DFT results

HSE predicts that a Si vacancy near the amorphous SiO2/amorphous InGaZnO4 interface (1.8 Å into the amorphous SiO2 from interface 1) (remark: one site in one model; shallow levels aren't counted; includes a wider rearrangement of the stack) has an equilibrium charge state for EF = E_VBM of a-InGaZnO4 of 2 e and an equilibrium charge state at EF = EC in a-InGaZnO4 of -4 e.